MoBr4 (g) + 2 HCOOH (g) = Mo (s) + 2 CO2 (g) + 4 HBr (g); optB88-vdW//rev-vdW-DF2 (remark: this method missed its lab check, putting depositions too far uphill); electronic reaction energy: 1.10 eV; reaction free energy with each gas at 1 bar (200 °C): -0.98 eV; reaction free energy with each gas at 1 bar (300 °C): -1.32 eV; reaction free energy with each gas at 1 bar (400 °C): -1.67 eV
reaction Ru(acac)2(CO)2(g) + 2 O3(g) → Ru(s) + 12 CO(g) + 7 H2(g), acac: acetylacetonate; r2SCAN+rVV10//rev-vdW-DF2 (remark: this method missed its lab check, putting depositions too far uphill); electronic reaction energy: 2.13 eV; reaction free energy with each gas at 1 bar (200 °C): -10.95 eV; reaction free energy with each gas at 1 bar (300 °C): -13.25 eV; reaction free energy with each gas at 1 bar (400 °C): -15.55 eV